Calculated properties

| Compound | Symmetry | Case | Theory | Remark | Fermi contact term for ⁶⁹Ga [MHz] | ⁶⁹Ga anisotropic hyperfine parameter b (A∥ = a + 2b) [MHz] |
|---|---|---|---|---|---|---|
| wurtzite GaN | P63mc | Pt on Ga's site, charge +1, spin 1, about Cs symmetry, nucleus: Ga with 4 N at 1.93 to 1.96 Å, 3.18 Å from the atom with the most spin, mean of 2 alike | HSE06 | the ground state is unsure; the isotropic part lacks core polarization | -4.85 | -1.07 |
| GaAs | - | vacancy–arsenic complex (V_Ga–As_Ga), charge -2, spin 1/2, about Cs symmetry, nucleus: Ga with 4 As at 2.45 to 2.46 Å, 6.11 Å from the atom with the most spin, mean of 2 alike | PBEsol on HSE06 geometries | the isotropic part lacks core polarization | 68.5 | 1.49 |
| beta-Ga2O3 | - | lithium–beryllium complex (Li_Ga–Be_Ga), charge 0, spin 1/2, on the Ga site with 4 O at a mean 1.84 Å and the Ga site with 4 O at a mean 1.84 Å, about C1 symmetry, nucleus: Ga with 4 O at 1.82 to 1.86 Å, 3.14 Å from the atom with the most spin | DD-PBE0 on HSE06 geometries | the isotropic part lacks core polarization | -40.3 | 0.67 |
| GaP | - | vacancy–magnesium complex (V_P–Mg_Ga), charge -1, spin 1/2, about Cs symmetry, nucleus: Ga with 4 P at 2.35 to 2.36 Å, 3.95 Å from the atom with the most spin, mean of 2 alike | DD-PBE0 on HSE06 geometries | the isotropic part lacks core polarization | 123 | 5.98 |